First-principles data

DD-r²SCANH predicts that rock-salt strontium oxide in Fm$\bar{3}$m, cubic has a computed VBM–CBM gap of 5.86 eV. Experimentally, it has a band gap of 5.7 eV. DFT-HSE06 gives Nb$_8$Fe in Fmmm, orthorhombic (external pressure of 4 GPa) a computed VBM–CBM gap of 0.00 eV.